Relaxed structures from a DFT study of interstitial Li at the Ga core of the Lomer edge dislocation in GaP (F-43m)

They can include metastable forms and reference structures, such as a clean host or a free molecule. Learned potentials proposed many of the starting structures, and made any amorphous part.

The defect in the dipole's cell (Ga280LiP280, charge +1), relaxed in r2SCAN:
561
Lattice="19.1433 -19.3605 -1.9294 19.1434 19.3605 1.9258 0 0 15.4207" pbc="T T T"
Ga 19.164 -17.302 -0.001
P 17.363 -15.868 -0.002
P 21.18 -15.919 -0.001
Ga 19.654 -11.771 -0.001
Ga 23.491 -11.802 -0.001
Ga 15.907 -11.67 -0.001
Ga 12.146 -11.507 -0.001
P 25.491 -10.457 -0.002
P 21.591 -10.388 -0.002
P 10.207 -10.255 0
P 14.077 -10.26 -0.001
P 17.819 -10.336 -0.001
Ga 8.293 -6.419 0.001
Ga 12.121 -6.419 0.001
Ga 15.873 -6.312 -0.001
Ga 19.596 -6.224 -0.001
Ga 23.452 -6.209 -0.002
Ga 27.38 -6.125 -0.002
Ga 31.322 -6.125 -0.002
P 10.207 -5.165 0.006
P 6.46 -5.024 0.001
P 13.955 -5.025 0.001
P 17.659 -4.843 0
P 21.471 -4.829 -0.001
P 25.356 -4.771 -0.002
P 33.346 -4.772 -0.002
P 29.351 -4.657 -0.002
Ga 8.997 -1.181 0.004
Ga 11.418 -1.182 0.004
Ga 5.308 -0.796 0.006
Ga 15.106 -0.796 0.005
Ga 1.459 -0.718 0.001
Ga 18.955 -0.718 0
Ga 22.836 -0.671 -0.002
Ga 35.866 -0.671 -0.003
Ga 26.784 -0.576 -0.002
Ga 31.918 -0.576 -0.003
P 18.784 -18.648 1.926
Ga 21.393 -14.551 1.926
Ga 17.581 -14.508 1.926
P 23.403 -13.2 1.926
P 19.541 -13.139 1.926
P 15.835 -12.994 1.926
Ga 10.207 -8.965 1.927
Ga 14.069 -8.969 1.927
Ga 17.823 -8.997 1.926
Ga 21.598 -8.998 1.926
Ga 25.485 -9.024 1.925
Ga 29.351 -9.031 1.925
P 8.273 -7.705 1.929
P 12.142 -7.705 1.928
P 15.946 -7.625 1.927
P 19.69 -7.591 1.926
P 23.531 -7.614 1.925
P 27.418 -7.564 1.925
Ga 10.208 -3.879 1.928
Ga 6.576 -3.714 1.927
Ga 13.839 -3.715 1.927
Ga 17.471 -3.486 1.927
Ga 21.29 -3.454 1.926
Ga 25.226 -3.373 1.925
Ga 33.476 -3.373 1.925
Ga 29.351 -3.224 1.925
P 8.452 -2.424 1.927
P 11.964 -2.426 1.927
P 4.913 -2.132 1.931
P 15.501 -2.131 1.929
P 19.288 -2.067 1.927
P 23.147 -2.034 1.926
P 35.555 -2.034 1.925
P 27.153 -1.928 1.925
P 31.548 -1.928 1.925
Ga 7.85 1.838 1.934
Ga 12.563 1.838 1.933
Ga 3.878 2.013 1.93
Ga 16.537 2.013 1.928
Ga 20.393 2.058 1.926
Ga 24.177 2.118 1.926
Ga 34.525 2.118 1.924
Ga 27.701 2.575 1.925
Ga 31.001 2.575 1.925
P 10.207 2.981 1.931
P 5.984 3.332 1.929
P 14.43 3.332 1.929
P 18.378 3.441 1.927
P 22.195 3.492 1.926
P 25.758 3.771 1.925
P 32.943 3.772 1.925
P 29.351 4.121 1.925
Ga 8.268 7.421 1.93
Ga 12.146 7.421 1.929
Ga 16.067 7.558 1.928
Ga 19.904 7.589 1.927
Ga 23.651 7.69 1.926
Ga 27.412 7.853 1.926
P 10.207 8.883 1.927
P 14.067 8.903 1.927
P 17.967 8.972 1.927
P 21.739 9.024 1.926
P 25.481 9.1 1.926
Ga 23.685 13.049 1.926
Ga 19.962 13.136 1.927
Ga 16.106 13.151 1.927
P 18.088 14.531 1.927
P 21.898 14.517 1.928
Ga 19.164 -17.302 3.853
P 17.363 -15.868 3.853
P 21.18 -15.919 3.853
Ga 19.654 -11.771 3.853
Ga 23.49 -11.802 3.852
Ga 15.908 -11.67 3.854
Ga 12.146 -11.507 3.854
P 25.491 -10.457 3.853
P 21.591 -10.388 3.853
P 10.207 -10.255 3.854
P 14.077 -10.261 3.854
P 17.819 -10.336 3.854
Ga 8.295 -6.414 3.855
Ga 12.119 -6.414 3.854
Ga 15.872 -6.31 3.854
Ga 19.595 -6.223 3.853
Ga 23.452 -6.209 3.853
Ga 27.38 -6.125 3.852
Ga 31.322 -6.125 3.852
P 10.207 -5.158 3.854
P 6.461 -5.022 3.855
P 13.954 -5.022 3.854
P 17.659 -4.843 3.854
P 21.471 -4.829 3.853
P 25.356 -4.771 3.853
P 33.346 -4.772 3.852
P 29.351 -4.656 3.853
Ga 8.997 -1.184 3.854
Ga 11.418 -1.186 3.854
Ga 5.317 -0.791 3.855
Ga 15.096 -0.79 3.854
Ga 1.462 -0.716 3.855
Ga 18.952 -0.716 3.854
Ga 22.835 -0.671 3.853
Ga 35.867 -0.671 3.852
Ga 26.784 -0.576 3.853
Ga 31.918 -0.576 3.852
P 7.422 0.515 3.855
P 12.991 0.515 3.854
P 3.515 0.666 3.856
P 16.899 0.666 3.854
P 20.773 0.712 3.854
P 24.659 0.785 3.854
P 34.043 0.785 3.852
P 28.231 1.294 3.853
P 30.471 1.294 3.853
Ga 10.207 4.459 3.855
Ga 6.148 4.72 3.855
Ga 14.267 4.719 3.854
Ga 18.165 4.809 3.854
Ga 21.977 4.852 3.854
Ga 25.66 5.092 3.853
Ga 33.042 5.093 3.852
Ga 29.351 5.367 3.853
P 8.246 5.971 3.855
P 12.168 5.971 3.855
P 16.154 6.16 3.854
P 20.017 6.221 3.854
P 23.723 6.366 3.853
P 27.418 6.572 3.853
P 31.284 6.572 3.852
Ga 14.073 10.336 3.854
Ga 17.96 10.362 3.854
Ga 21.735 10.364 3.853
Ga 25.489 10.391 3.854
P 16.027 11.746 3.854
P 23.612 11.736 3.854
P 12.141 11.797 3.854
P 19.868 11.769 3.854
Ga 18.268 15.906 3.854
Ga 22.086 15.874 3.855
P 20.269 17.294 3.854
P 18.783 -18.648 5.781
Ga 21.391 -14.551 5.779
Ga 17.58 -14.508 5.781
P 23.401 -13.198 5.779
P 19.54 -13.138 5.781
P 15.835 -12.994 5.782
Ga 10.207 -8.965 5.782
Ga 14.069 -8.969 5.781
Ga 17.823 -8.997 5.781
Ga 21.598 -8.998 5.78
Ga 25.485 -9.022 5.779
Ga 29.351 -9.029 5.779
P 8.273 -7.705 5.78
P 12.142 -7.705 5.78
P 15.946 -7.625 5.781
P 19.69 -7.591 5.781
P 23.531 -7.613 5.78
P 27.417 -7.563 5.78
Ga 10.207 -3.879 5.781
Ga 6.576 -3.714 5.782
Ga 13.839 -3.715 5.782
Ga 17.471 -3.486 5.78
Ga 21.29 -3.455 5.781
Ga 25.226 -3.373 5.78
Ga 33.476 -3.373 5.78
Ga 29.351 -3.224 5.78
P 8.451 -2.424 5.782
P 11.964 -2.426 5.782
P 4.913 -2.132 5.78
P 15.501 -2.131 5.778
P 19.288 -2.067 5.781
P 23.147 -2.034 5.781
P 35.555 -2.034 5.78
P 27.153 -1.928 5.78
P 31.548 -1.928 5.78
Ga 7.85 1.838 5.776
Ga 12.563 1.838 5.775
Ga 3.878 2.013 5.781
Ga 16.537 2.013 5.78
Ga 20.394 2.058 5.781
Ga 24.177 2.118 5.781
Ga 34.525 2.118 5.779
Ga 27.701 2.575 5.78
Ga 31.001 2.575 5.78
P 10.207 2.981 5.778
P 5.984 3.332 5.781
P 14.43 3.332 5.78
P 18.378 3.441 5.781
P 22.195 3.492 5.781
P 25.758 3.771 5.781
P 32.943 3.771 5.78
P 29.351 4.121 5.78
Ga 8.268 7.421 5.78
Ga 12.146 7.421 5.78
Ga 16.067 7.558 5.78
Ga 19.904 7.589 5.781
Ga 23.65 7.689 5.781
Ga 27.412 7.853 5.78
P 10.207 8.883 5.782
P 14.067 8.903 5.782
P 17.967 8.972 5.782
P 21.739 9.025 5.781
P 25.481 9.099 5.781
Ga 19.963 13.137 5.781
Ga 23.687 13.051 5.781
Ga 16.106 13.151 5.782
P 18.087 14.531 5.781
P 21.898 14.518 5.781
Ga 19.16 -17.303 7.708
P 17.361 -15.867 7.709
P 21.173 -15.917 7.708
Ga 19.654 -11.771 7.708
Ga 23.49 -11.801 7.707
Ga 15.907 -11.67 7.709
Ga 12.146 -11.507 7.709
P 25.49 -10.455 7.707
P 21.591 -10.387 7.708
P 10.207 -10.255 7.709
P 14.077 -10.26 7.709
P 17.819 -10.336 7.709
Ga 8.293 -6.419 7.708
Ga 12.121 -6.419 7.708
Ga 15.873 -6.312 7.709
Ga 19.596 -6.224 7.708
Ga 23.452 -6.209 7.708
Ga 27.38 -6.125 7.708
Ga 31.322 -6.125 7.708
P 10.207 -5.165 7.703
P 6.46 -5.024 7.708
P 13.955 -5.025 7.708
P 17.659 -4.843 7.707
P 21.471 -4.829 7.708
P 25.356 -4.771 7.708
P 33.346 -4.772 7.708
P 29.351 -4.656 7.708
Ga 8.997 -1.181 7.705
Ga 11.418 -1.183 7.704
Ga 5.308 -0.796 7.704
Ga 15.106 -0.796 7.703
Ga 1.459 -0.718 7.709
Ga 18.955 -0.718 7.708
Ga 22.836 -0.672 7.708
Ga 35.866 -0.671 7.707
Ga 26.784 -0.576 7.708
Ga 31.918 -0.576 7.708
P 7.413 0.51 7.698
P 13 0.509 7.697
P 3.511 0.665 7.708
P 16.903 0.665 7.707
P 20.775 0.712 7.708
P 24.659 0.785 7.709
P 34.043 0.785 7.707
P 28.231 1.294 7.708
P 30.471 1.294 7.708
Ga 10.207 4.47 7.678
Ga 6.144 4.722 7.702
Ga 14.27 4.721 7.701
Ga 18.166 4.809 7.707
Ga 21.978 4.852 7.709
Ga 25.66 5.092 7.708
Ga 33.042 5.093 7.707
Ga 29.351 5.367 7.708
P 8.244 5.972 7.711
P 12.17 5.971 7.711
P 16.156 6.162 7.708
P 20.018 6.222 7.709
P 23.723 6.366 7.708
P 27.418 6.572 7.708
P 31.284 6.572 7.707
Ga 14.074 10.338 7.708
Ga 17.96 10.362 7.709
Ga 21.735 10.364 7.708
Ga 25.489 10.392 7.708
P 16.028 11.747 7.709
P 23.612 11.736 7.708
P 12.141 11.797 7.709
P 19.868 11.769 7.708
Ga 18.268 15.906 7.709
Ga 22.086 15.874 7.708
P 20.269 17.294 7.708
P 18.783 -18.648 9.637
Ga 21.39 -14.551 9.636
Ga 17.58 -14.508 9.636
P 23.399 -13.196 9.636
P 19.539 -13.138 9.636
P 15.835 -12.994 9.637
Ga 10.207 -8.966 9.637
Ga 14.069 -8.969 9.637
Ga 17.824 -8.998 9.636
Ga 21.599 -8.998 9.636
Ga 25.485 -9.023 9.636
Ga 29.351 -9.029 9.636
P 8.273 -7.706 9.637
P 12.141 -7.706 9.636
P 15.947 -7.626 9.636
P 19.69 -7.592 9.636
P 23.531 -7.613 9.636
P 27.417 -7.563 9.636
Ga 10.207 -3.897 9.632
Ga 6.571 -3.724 9.638
Ga 13.845 -3.725 9.638
Ga 17.475 -3.491 9.636
Ga 21.291 -3.456 9.636
Ga 25.226 -3.373 9.636
Ga 33.476 -3.374 9.635
Ga 29.351 -3.224 9.635
P 8.453 -2.438 9.624
P 11.962 -2.439 9.624
P 4.914 -2.136 9.631
P 15.501 -2.136 9.63
P 19.288 -2.067 9.636
P 23.147 -2.034 9.636
P 35.555 -2.034 9.635
P 27.153 -1.928 9.636
P 31.548 -1.928 9.635
Ga 7.786 1.837 9.612
Ga 12.629 1.836 9.611
Ga 3.864 2.011 9.635
Ga 16.55 2.011 9.633
Ga 20.398 2.057 9.636
Ga 24.178 2.118 9.636
Ga 34.523 2.118 9.635
Ga 27.702 2.575 9.635
Ga 31 2.575 9.635
P 10.206 2.999 9.637
P 5.96 3.346 9.637
P 14.454 3.346 9.636
P 18.385 3.443 9.637
P 22.197 3.492 9.636
P 25.759 3.771 9.636
P 32.943 3.772 9.635
P 29.351 4.121 9.635
Ga 8.268 7.426 9.635
Ga 12.147 7.426 9.635
Ga 16.068 7.559 9.635
Ga 19.904 7.589 9.636
Ga 23.651 7.69 9.636
Ga 27.412 7.853 9.635
P 10.207 8.885 9.637
P 14.068 8.905 9.636
P 17.967 8.972 9.636
P 21.739 9.024 9.636
P 25.481 9.1 9.635
Ga 23.685 13.049 9.636
Ga 19.962 13.136 9.636
Ga 16.106 13.151 9.637
P 18.087 14.531 9.636
P 21.898 14.517 9.635
Ga 19.16 -17.303 11.565
P 17.36 -15.867 11.564
P 21.173 -15.917 11.564
Ga 19.654 -11.771 11.564
Ga 23.49 -11.801 11.565
Ga 15.907 -11.67 11.564
Ga 12.146 -11.507 11.565
P 25.49 -10.455 11.564
P 21.591 -10.387 11.564
P 10.207 -10.255 11.565
P 14.077 -10.261 11.564
P 17.819 -10.336 11.564
Ga 8.294 -6.42 11.565
Ga 12.12 -6.42 11.565
Ga 15.876 -6.315 11.564
Ga 19.597 -6.225 11.564
Ga 23.453 -6.21 11.563
Ga 27.38 -6.125 11.564
Ga 31.322 -6.125 11.563
P 10.207 -5.164 11.565
P 6.459 -5.028 11.565
P 13.956 -5.029 11.565
P 17.66 -4.844 11.564
P 21.471 -4.829 11.564
P 25.356 -4.772 11.563
P 33.345 -4.772 11.563
P 29.351 -4.657 11.563
Ga 8.966 -1.247 11.565
Ga 11.45 -1.248 11.565
Ga 5.289 -0.816 11.566
Ga 15.125 -0.817 11.564
Ga 1.458 -0.72 11.566
Ga 18.956 -0.72 11.564
Ga 22.836 -0.672 11.564
Ga 35.866 -0.672 11.562
Ga 26.784 -0.576 11.563
Ga 31.918 -0.576 11.563
P 7.424 0.517 11.565
P 12.99 0.517 11.565
P 3.513 0.667 11.566
P 16.9 0.668 11.564
P 20.774 0.712 11.564
P 24.659 0.784 11.564
P 34.043 0.785 11.562
Li 10.214 1.217 11.564
P 28.231 1.294 11.563
P 30.471 1.294 11.563
Ga 10.207 4.495 11.565
Ga 6.143 4.727 11.565
Ga 14.271 4.727 11.565
Ga 18.168 4.809 11.564
Ga 21.978 4.852 11.564
Ga 25.66 5.092 11.563
Ga 33.041 5.093 11.563
Ga 29.351 5.367 11.563
P 8.24 5.98 11.565
P 12.174 5.98 11.565
P 16.158 6.164 11.565
P 20.019 6.222 11.564
P 23.723 6.366 11.563
P 27.418 6.572 11.563
P 31.283 6.573 11.563
Ga 14.073 10.338 11.565
Ga 17.959 10.361 11.564
Ga 21.734 10.363 11.563
Ga 25.489 10.391 11.563
P 16.027 11.746 11.565
P 23.611 11.735 11.563
P 12.141 11.797 11.565
P 19.867 11.768 11.564
Ga 18.267 15.905 11.564
Ga 22.083 15.869 11.563
P 20.27 17.293 11.563
P 18.783 -18.648 13.492
Ga 21.391 -14.551 13.493
Ga 17.58 -14.508 13.492
P 23.401 -13.198 13.492
P 19.54 -13.138 13.492
P 15.835 -12.994 13.492
Ga 10.207 -8.966 13.493
Ga 14.069 -8.969 13.492
Ga 17.824 -8.998 13.492
Ga 21.599 -8.998 13.492
Ga 25.485 -9.022 13.492
Ga 29.351 -9.029 13.492
P 8.273 -7.706 13.494
P 12.141 -7.706 13.493
P 15.947 -7.626 13.493
P 19.69 -7.592 13.492
P 23.531 -7.613 13.491
P 27.417 -7.563 13.491
Ga 10.208 -3.897 13.498
Ga 6.571 -3.724 13.492
Ga 13.845 -3.725 13.491
Ga 17.475 -3.491 13.492
Ga 21.291 -3.456 13.492
Ga 25.226 -3.373 13.491
Ga 33.476 -3.374 13.491
Ga 29.351 -3.224 13.491
P 8.453 -2.438 13.506
P 11.963 -2.439 13.506
P 4.914 -2.136 13.5
P 15.501 -2.136 13.498
P 19.288 -2.067 13.492
P 23.147 -2.034 13.491
P 35.555 -2.034 13.49
P 27.153 -1.928 13.491
P 31.548 -1.928 13.491
Ga 7.787 1.837 13.518
Ga 12.628 1.836 13.518
Ga 3.864 2.011 13.497
Ga 16.55 2.011 13.495
Ga 20.398 2.058 13.492
Ga 24.178 2.118 13.492
Ga 34.523 2.118 13.49
Ga 27.702 2.575 13.491
Ga 31 2.575 13.491
P 10.206 2.999 13.493
P 5.96 3.346 13.493
P 14.454 3.346 13.493
P 18.385 3.443 13.492
P 22.197 3.493 13.492
P 25.759 3.771 13.491
P 32.943 3.772 13.49
P 29.351 4.121 13.491
Ga 8.268 7.426 13.495
Ga 12.147 7.426 13.495
Ga 16.068 7.559 13.494
Ga 19.904 7.589 13.492
Ga 23.651 7.69 13.491
Ga 27.412 7.853 13.491
P 10.207 8.885 13.493
P 14.068 8.905 13.493
P 17.967 8.972 13.492
P 21.739 9.024 13.491
P 25.481 9.099 13.491
Ga 23.683 13.046 13.491
Ga 19.961 13.135 13.492
Ga 16.106 13.151 13.492
P 18.087 14.531 13.492
P 21.898 14.516 13.492
P 7.413 0.51 15.432
P 13 0.509 15.432
P 3.511 0.665 15.423
P 16.903 0.666 15.421
P 20.775 0.712 15.419
P 24.659 0.785 15.419
P 34.043 0.785 15.418
P 28.231 1.294 15.418
P 30.471 1.294 15.418
Ga 6.144 4.722 15.429
Ga 14.27 4.721 15.428
Ga 18.166 4.809 15.421
Ga 21.978 4.852 15.42
Ga 25.66 5.092 15.419
Ga 33.042 5.093 15.418
Ga 29.351 5.367 15.418
P 8.244 5.972 15.419
P 12.17 5.971 15.419
P 16.156 6.162 15.421
P 20.018 6.222 15.42
P 23.723 6.366 15.419
P 27.418 6.572 15.419
P 31.283 6.573 15.418
Ga 14.074 10.338 15.421
Ga 17.96 10.361 15.42
Ga 21.734 10.363 15.419
Ga 25.489 10.391 15.419
P 16.028 11.747 15.42
P 23.611 11.735 15.42
P 12.141 11.797 15.42
P 19.868 11.768 15.42
Ga 18.267 15.905 15.42
Ga 22.083 15.869 15.42
P 20.27 17.293 15.42
Ga 10.207 4.47 15.452
